Ta3Mo4Cr [P4/mmm] / DFT (PBEsol) / electronic DOS in a window of about ±0.4 eV centered on the Fermi energy: 0.588 states/eV per atom
SrFe2NAs [Cmcm], (100) surface, 7.7 Å film / DFT (PBEsol) / net magnetization: 0.31 Bohr magnetons per atom
MnAl [Pm-3m], Sc substituting for Mn, 1 in 16 / DFT (PBEsol) / electronic DOS in a window of about ±0.4 eV centered on the Fermi energy: 0.873 states/eV per atom / spin polarisation near the Fermi level: -69.48 % / total magnetic moment per cell: 26.65 μ_B / largest atomic spin magnetic moment: 2.478 μ_B
Zr5Sc4 [I4/mmm] / r²SCAN+D3(BJ)-ATM / E_form: 0.03 eV/atom